DFT results

C5H6BrNO4S (space group P2_1/c)
functional: r2SCAN+rVV10
electrons per atom (filled shells, N 2p): 1.9
band centre from the valence band top (filled shells, N 2p): -7.54 eV
electrons per atom (filled shells, S 3p): 1.8
band centre from the valence band top (filled shells, S 3p): -6.60 eV
electrons per atom (filled shells, Br 4p): 4.9
band centre from the valence band top (filled shells, Br 4p): -2.10 eV

K3Ba2NpO6 (space group C2/m)
functional: HSE
calculated least direct gap: 3.16 eV

Cs3F7W (space group P4/mbm)
functional: r2SCAN+U
electron density of states mass: 23 m_e
effective density of conduction states at 300 K: 2.7e+21 per cm³
distance to the next conduction band of its spin: 0.00 eV
distance to the conduction bottom of the other spin: 0.95 eV
hole mass: 42 m_e
hole density of states mass: 17 m_e

CaSn2Te4 (space group Cmcm)
functional: r2SCAN+rVV10
wavelength (dip in reflectance): 520 nm
reflectance (dip in reflectance): 46 %

Pt4Zr3 (space group R-3)
functional: r²SCAN
nearest neighbours (Zr–Pt): 2.72 Å
nearest neighbours (Pt–Pt): 2.77 Å

eldfellite (FeNaO8S2)
functional: r2SCAN+U
bulk over shear modulus: 1.37
longitudinal sound speed: 5.31 km/s
transverse sound speed: 3.23 km/s
mean sound speed: 3.57 km/s
Debye temperature: 460 K
minimum lattice thermal conductivity: 1.2 W/(m K)

CaGa2Y2 (space group P4/mbm)
functional: r²SCAN
volume: 25.8 Å³ per atom

Mg5Pt6Sc (space group Cmmm)
functional: r²SCAN
electrons per atom (filled shells, Sc 3d): 1.9
band centre from the Fermi level (filled shells, Sc 3d): -3.30 eV
electrons per atom (filled shells, Pt 5d): 9.3
band centre from the Fermi level (filled shells, Pt 5d): -3.54 eV

CsPbF3 (space group R3c)
functional: r²SCAN
mean Bader charge (Cs): 0.91 e
mean Bader charge (Pb): 1.56 e
mean Bader charge (F): -0.82 e

AgSn4Se5 (space group I4/m)
functional: r2SCAN+rVV10
volume: 25.1 Å³ per atom

SrEuCd2Pb2 (space group P3m1)
functional: r²SCAN
net moment: 0.00 μB per atom

NiRuTi4 (space group P4/mmm)
functional: r²SCAN
permittivity at 633 nm (ε1): 4.3
permittivity at 633 nm (ε2): 29

CoMg4Y (space group Pmma)
functional: r²SCAN
mean Bader basin volume (Y): 21.9 Å³
mean Bader basin volume (Mg): 14.1 Å³
mean Bader basin volume (Co): 50.5 Å³

Al3AsNi12 (space group P4/mmm)
functional: r²SCAN
largest spin moment within a sphere: 0.37 μB

BiCsHIn (space group P3m1)
functional: r2SCAN+rVV10
nearest neighbours (In–H): 1.82 Å
nearest neighbours (Cs–H): 2.92 Å
nearest neighbours (In–Bi): 2.94 Å

AlBa4Cu3 (space group Pmm2)
functional: r²SCAN
mean Bader charge (Ba): 0.99 e
mean Bader charge (Cu): -1.17 e
mean Bader charge (Al): -0.45 e

Ni9Sc5Si7 (space group P-6)
functional: r²SCAN
absorption of a small sphere in water (400 to 700 nm): 15 μm²/μm³
absorption of a small sphere in water (700 to 1350 nm): 4.1 μm²/μm³

Zn2Ge3O8 (space group P4332)
functional: r²SCAN
mean Bader charge (Zn): 1.37 e
mean Bader charge (Ge): 2.54 e
mean Bader charge (O): -1.29 e

In2Ni2Y (space group P4/nmm)
functional: r²SCAN
colour CIELAB (L*): 76
colour CIELAB (a*): 6
colour CIELAB (b*): 7
colour CIELAB (C*): 9

Hf6O (space group P-31m)
functional: r²SCAN
wavelength (dip in reflectance): 620 nm
reflectance (dip in reflectance): 50 %

BiO3Y (space group Pnma)
functional: r²SCAN
distance to the next valence band: 0.22 eV

PbTl8 (space group I4/mmm)
functional: r²SCAN
nearest neighbours (Tl–Tl): 3.39 Å
nearest neighbours (Tl–Pb): 3.40 Å

Y3Mg3CuGe2 (space group P-62m)
functional: r²SCAN
electrons per atom (filled shells, Ge 4p): 3.6
band centre from the Fermi level (filled shells, Ge 4p): -2.50 eV

Cu2PdSc4Zn (space group R-3m)
functional: r²SCAN
states at the Fermi level per eV per atom of its element (Sc 3d): 0.73
states at the Fermi level per eV per atom of its element (Pd 4d): 0.14
states at the Fermi level per eV per atom of its element (Cu 3d): 0.095
states at the Fermi level per eV per atom of its element (Zn 3d): 0.015

Cl8Co2RbY (space group C2/m)
functional: r2SCAN+U+rVV10
energy of formation: -1.72 eV per atom

NbO3Tl (space group R-3)
functional: r2SCAN+rVV10
distance to the next valence band: 1.53 eV

AuBr6HgNa2 (space group P1)
functional: r2SCAN+rVV10
electron mass (at 11° from [011]): 3.0 m_e
electron mass (at 8° from [01−1]): 10 m_e

Cl6CuK2Mn (space group I4/mmm)
functional: r2SCAN+U shifted to the HSE06 gap
refractive index at long wavelengths: 2.21
electronic permittivity: 4.90
refractive index at 589 nm: 2.83
birefringence at long wavelengths: 0.409
birefringence at 589 nm: 0.374
onset of direct absorption at 1 per μm: 1.62 eV

HfPd2Pt (space group Cmcm)
functional: r²SCAN
electrons per atom (filled shells, Hf 5d): 2.8
band centre from the Fermi level (filled shells, Hf 5d): -3.41 eV
electrons per atom (filled shells, Pd 4d): 9.2
band centre from the Fermi level (filled shells, Pd 4d): -3.39 eV
electrons per atom (filled shells, Pt 5d): 9.0
band centre from the Fermi level (filled shells, Pt 5d): -3.63 eV

Cu3NiCr8Se16 (space group R3m)
functional: r²SCAN
energy of formation: -0.70 eV per atom

La13Sc3 (space group Amm2)
functional: r²SCAN
nearest neighbours (Sc–Sc): 3.47 Å
nearest neighbours (La–Sc): 3.49 Å
nearest neighbours (La–La): 3.52 Å

K2MnBr4Cl2 (space group I4/mmm)
functional: r2SCAN+U+rVV10
calculated band gap: 0.36 eV